First-principles data

formula	symmetry	case	functional	remark	result
amorphous In-Ga-Zn oxide (In:Ga:Zn = 1:1:2)	-	O atom (bonded to 2 Ga and 1 Zn; 3.11 Å from the defect) at an O vacancy with one H 2.2 Å away (charge -1; as H on metal; the missing O was bonded to 2 Ga and 1 Zn; the metals nearest to the vacant site are Ga at 1.6 Å, Zn at 1.7 Å, Ga at 2.7 Å, Zn at 3.1 Å and Zn at 3.2 Å)	HSE06 on r²SCAN geometries	such values missed their lab check; a learned potential made the glass; metals trap two of the electrons, and in HSE06 such forms are almost never as stable as charge +1; includes a lasting rearrangement of the glass	¹⁷O quadrupolar coupling constant C_Q 4.28 MHz
a shorted capacitor of polar (Pca21) Hf0.5Zr0.5O2 (001) between C-ended TaC(111) electrodes	-	8 cation planes thick, ordered alloy, rock-salt TaC strained to fit the film, single domain, polarization counted from cubic fluorite	LDA on r²SCAN+rVV10 geometries	not checked against measurements; an electrode reconstructed; an interface reacted	E<sub>z</sub> in the film (+z along the out-of-plane polarization) 3.1 MV/cm
gaseous PtBr2	-	name: platinum dibromide	binary-encounter-Bethe (BEB) theory on Hartree-Fock orbitals with an ωB97M-V threshold	not checked against measurements	total electron-impact ionization cross section at 12 eV 0.249 Å²
interface-adjacent O interstitial in the Al<sub>2</sub>SiO<sub>5</sub>/GaN(0001) heterostructure	-	0.0 Å into the amorphous Al2SiO5 from interface 2, the N face, (000-1), of GaN against Al2SiO5, bonded to 1 Al + 3 Ga at charge +2, bonded to 1 Ga + 2 Si at charge -2	TASK	one site in one model; a metastable level in HSE06; includes a wider rearrangement of the stack; the defect moves or rebonds away from this site; its depth differs with its charge; the same calculation in HSE06 missed its lab check	defect transition level (+2/+1) above E<sub>V</sub> of GaN 2.52 eV
one Y atom on a free-standing 1H-WS<sub>2</sub> sheet with an O impurity on one S site of the upper surface	-	-	HSE06+rVV10 on r²SCAN+rVV10 geometries	not checked against measurements	through-sheet diffusion barrier from above, starting at the landing site 6.26 eV; bottom-to-top penetration barrier (E<sub>b</sub>) from the as-landed adsorbed state 4.72 eV
hydroxylated alpha-phase Al<sub>2</sub>O<sub>3</sub> (0001) with 15.3 × 10¹⁴ bridging OH groups per cm²	-	O atom (in C10H14IrO4; bonded to C and Ir; O-C 1.28 Å, O-Ir 2.04 Å) of the adsorbed product of the step O-H* + Ir(acac)3 → O-Ir(acac)2* + Hacac, θ = 0.73 nm⁻²	PBEsol ΔSCF on r²SCAN+rVV10 geometries	its lab check passed, but had no case like this; the product may have lower forms	BE(O 1s) relative to E<sub>vac</sub> of the surface prior to adsorption (single-line experimental calibration) 535.45 eV; oxygen 1s core-electron binding energy shift (ΔCEBE) from the same level in the substrate 1.11 eV
Ir in place of one Ti atom 0.2 Å below the Si/Ti-terminated Ti5Si3(0001) surface	-	-	RPBE on rescaled rev-vdW-DF2 geometries	the same calculation in rev-vdW-DF2 missed its lab check on pure metals	substitution energy of Ir for Ti relative to bulk Ir and bulk Ti -0.65 eV; energy of segregation from the corresponding site 5.1 Å deep to this site (negative if favorable) -1.05 eV
the reaction CHCHCCHCHC* → CHCHCCH* + CHC* on Rh(100)	-	-	RPBE//rev-vdW-DF2	not checked against measurements	ΔE<sub>r</sub> (each adsorbed species calculated separately) -0.10 eV
amorphous oxide of In and Ga in the atomic ratio 1:2	-	O atom (bonded to 3 Ga; to 4 Ga without the defect; 2.91 Å from the defect) at interstitial H (charge -1; as a hydroxyl; nearest metals Ga at 2.4 Å, In at 2.6 Å, Ga at 2.7 Å, Ga at 2.8 Å and Ga at 3.1 Å)	HSE06 on r²SCAN geometries	such values missed their lab check; a learned potential made the glass; metals trap two of the electrons, and in HSE06 such forms are almost never as stable as charge +1; includes a lasting rearrangement of the glass	¹⁷O quadrupolar coupling constant C_Q 4.86 MHz
wurtzite AlN	P6<sub>3</sub>mc	Ca-for-Al substitution complexed with a Ti-for-Al substitution (Ca<sub>Al</sub>–Ti<sub>Al</sub>), charge -1, spin 1/2, about Cs symmetry, nucleus: Al with 4 N at 1.86 to 1.90 Å, 3.12 Å from the atom with the most spin, mean of 2 alike	DFT-HSE06	the isotropic part lacks core polarization	²⁷Al isotropic hyperfine coupling constant 7.43 MHz; b(²⁷Al) = (A<sub>∥</sub> − A<sub>iso</sub>)/2 0.86 MHz
aqueous conversion of [Co(C8H4O4)(H2O)5] (octahedral, quartet, ligand bound by 1 carboxyl O) to [Co(C8H4O4)(H2O)4] (octahedral, quartet, ligand bound by 2 carboxyl O)	-	balanced by liquid water; ligand, in any protonation state: phthalate	PBE0-D3(BJ)/SMD//B3LYP-D4 with no outer waters	not checked against measurements	standard Gibbs energy change at 25 °C 8.7 kJ mol⁻¹
dissociation of adsorbed TaF<sub>5</sub> into adsorbed TaF<sub>4</sub> and F on the I-covered, Si-terminated TaSi<sub>2</sub>(10-12) surface (6.5 I nm⁻²)	-	in-plane cell area 1.53 nm²	harmonic transition-state theory on rev-vdW-DF2	this method missed its lab check on clean surfaces' barriers; the search may have missed a lower arrangement of the layer; may be too fast, as any rise to the separated fragments isn't counted	log10 γ (reaction probability per gas-phase collision with the surface, no blocking by the layer, 300 °C) -13.4